DFT results

formula & symmetry & case & measured & functional & remark & result \\
\hline
Pd₂Ni₂AgIn₅ & #156 & neutral In-site vacancy (VIn) (site 5 of 5), 30 atoms per supercell, pure elements as reference & - & BEEF-vdW & - & E_f 1.9 eV \\
In₂Ge₂O₇ & #141 & Bi incorporated on the In sublattice (BiIn), 1 of 8 replaced & undoped In2Ge2O7 (C2/m): band gap 4.43 eV & LDA & - & calculated max. energy gap near EF 1.411 eV; calculated gap between the highest occupied and lowest unoccupied levels 1.411 eV \\
In₃Ga₃N₃PAs₂ & #1 & - & - & PBEsol & - & heat of formation 0.0 eV atom⁻¹ \\
Hf₂N & #58 & neutral H interstitial (Hᵢ), 24 atoms/cell & - & HSE12s & - & electronic density of states near the Fermi level (within about 0.4 eV) 0.313 states/eV per atom \\
PuTe & Fm-3m & (110) surface, 10.9 Å film & - & PBEsol & - & electronic density of states near the Fermi level (within about 0.2 eV) 4.362 states/eV per atom; spin polarization P close to the Fermi level 94.80 %; maximum site-projected spin moment 5.348 μB \\
FeCoPt₄Ni₄ & #99 & (110) face, 3.8 Å thick layer & - & r2SCAN & - & magnetization M 1.1 Bohr magnetons per atom \\
Fe₂Si & #189 & - & - & HSE06 & - & electronic density of states near the Fermi level (within about 0.4 eV) 0.317 states/eV per atom; spin polarization P close to the Fermi level -31.12 %; maximum site-projected spin moment 2.883 μB \\
Rb₂RuCl₄Br₂ & #139 & (100) face, 14.2 Å thick layer & - & HSE06 & - & electron affinity (EA) 5.5 eV \\
InGa6Sb7 & P1 & B substituting for Ga (site 1 of 3), 1 in 12 & - & r2SCAN & - & substitution energy E_sub 1.8 eV \\
MgV₂O₄ & #141 & Te incorporated on the vanadium sublattice (Te(V)), 1 of 8 replaced & - & r2SCAN & doubtful: the cells may differ in a second way, such as a distortion that only some of them made, so their differences needn't come from the stated change & electronic density of states near the Fermi level (within about 0.4 eV) 0.304 states/eV per atom \\
NbW₂Mo₃ & #65 & (010) face, 19.0 Å thick layer & - & PBEsol & - & electronic density of states near the Fermi level (within about 0.2 eV) 0.816 states/eV per atom \\
Y₂ScAg & #123 & (110) face, 9.9 Å thick layer & - & PBEsol & - & electronic density of states near the Fermi level (within about 0.2 eV) 1.438 states/eV per atom \\
BaPdAg2In4 & R-3m & Cu substituting for Pd, 1 in 4 & - & WC & doubtful: it includes the strain energy of another functional's geometry & substitution energy E_sub 1.3 eV \\
NbAu & P4/mmm & (110) surface, 10.0 Å film & - & r2SCAN & - & electronic density of states near the Fermi level (within about 0.2 eV) 0.710 states/eV per atom \\
TaCo₇ & #225 & neutral antisite Co on the Ta sublattice (CoTa), Ta-rich case, periodic cell with 32 atoms & - & r2SCAN+rVV10 & - & E_f -0.4 eV \\
Cd7HgS7Se & R3m & neutral S vacancy (site 1 of 7), 48-atom cell & - & HSE06 & - & mean outward displacement of first-shell atoms from the defect site -0.259 angstrom; maximum host-atom displacement Δr_max 0.588 angstrom \\
La₂ZnSi & #11 & - & - & vdW-DF3-opt1 & - & electronic density of states near the Fermi level (within about 0.2 eV) 0.915 states/eV per atom \\
BaMgBiH & #129 & (100) face, 9.4 Å thick layer & - & HSE06 & - & calculated band gap 1.5 eV \\
TiCoGe₂ & #129 & (100) face, 5.5 Å thick layer & - & r2SCAN+rVV10 & - & surface energy σ 2.2 J/m2 \\
Pb₂OF₂ & #137 & (100) face, 12.3 Å thick layer & - & LDA & - & electron affinity (EA) 3.6 eV \\
BaMnP2S8 & P-3 & Si substituting for P, 1 in 6 & - & HSE06 & doubtful: the result may have an error that comes from the set-up or the analysis & calculated max. energy gap near EF 0.766 eV \\
TiAl₃Cu₁₂ & #42 & - & - & SOGGA & doubtful: it includes the strain energy of another functional's geometry & heat of formation -0.2 eV atom⁻¹ \\
CaGeO₃ & #15 & (001) face, 5.4 Å thick layer & - & MS0 & - & calculated direct band gap 3.737 eV \\
BaMn₃As₃ & #176 & (101̄0) face, 15.0 Å thick layer & - & r2SCAN & doubtful & work function 3.0 eV \\